We ran DFT (r2SCAN) on LiTaPt2 (P4/mmm) and found that its density of states within about 0.2 eV of the Fermi level is 0.535 states/eV per atom, its shear modulus (Hill average) is 76.02 GPa, its Young's modulus (Hill average) is 193.5 GPa, its elastic constant C11 is 264.2 GPa, its elastic constant C12 is 110.1 GPa and its elastic constant C13 is 101.3 GPa.

When Co₂Y₂Mg₃ (C2/m) (biaxially strained by +4.5% in the (010) plane, cell otherwise fixed) is calculated with DFT-PBEsol, the density of states within about 0.2 eV of the Fermi level is 0.822 states/eV per atom, the energy relative to the unstrained cell is 26.72 meV/atom and the mean in-plane stress, positive in tension is 4.277 GPa.

When Cu₂Fe₃Pt₃ (Cmmm) is calculated with DFT-PBEsol, the density of states within about 0.2 eV of the Fermi level is 0.691 states/eV per atom, the spin polarisation near the Fermi level is -55.57 % and the largest spin moment on one atom is 3.049 μB.

We ran rSCAN on InNi₂ (Fd3̄m) and found that its density of states within about 0.2 eV of the Fermi level is 1.179 states/eV per atom.

We ran DFT (r2SCAN) on FeIr3Ga2 (P4/mmm) (-1% biaxial strain in the (110) plane) and found that its density of states within about 0.2 eV of the Fermi level is 0.272 states/eV per atom, its spin polarisation near the Fermi level is -38.27 % and its largest spin moment on one atom is 3.333 μB.

We ran WC on RuPt4NiSi4 (Amm2) and found that its density of states within about 0.2 eV of the Fermi level is 0.481 states/eV per atom.

We ran DFT (LDA) on VTe₂ (P6₃mc) and found that its density of states within about 0.2 eV of the Fermi level is 0.957 states/eV per atom and its largest spin moment on one atom is 0.000 μB.

We ran DFT (r2SCAN) on Al₂Zn₄Y₃ (C2/m) and found that its density of states within about 0.2 eV of the Fermi level is 0.579 states/eV per atom.

When Zn7Al (Fm-3m) is calculated with DFT (r2SCAN), the density of states within about 0.2 eV of the Fermi level is 0.260 states/eV per atom.

We ran DFT (r2SCAN) on Cu₄AgIr₃ (Cm) (ε_biax = +1% in the (001) plane) and found that its density of states within about 0.2 eV of the Fermi level is 1.013 states/eV per atom, its energy relative to the unstrained cell is 2.268 meV/atom and its mean in-plane stress, positive in tension is 2.618 GPa.

We ran DFT-PBEsol on PtGe₄S₂Te₃ (Cm) and found that its density of states within about 0.2 eV of the Fermi level is 0.475 states/eV per atom.

When Si2Ge3C (P3m1) is calculated with DFT-PBEsol, the density of states within about 0.2 eV of the Fermi level is 0.151 states/eV per atom, the shear modulus (Hill average) is 46.90 GPa, the Young's modulus (Hill average) is 119.8 GPa, the elastic constant C11 is 134.2 GPa, the elastic constant C12 is 57.84 GPa and the elastic constant C13 is 53.75 GPa.